compound; space group; system; method; calculated band gap [eV]
hafnium tantalum nitride Hf5TaN6; P2/m, No. 10; -; PW91; 0.0
tantalum niobium vanadium nitride Ta2Nb5VN8; P3m1, No. 156; pressurized to 12 GPa; revPBE; 0.0
magnesium cadmium selenide MgCd2Se3; P6_3mc, No. 186; -; PBEsol; 0.8
In2SeS; -; sheet; PBE+D3(BJ); 1.8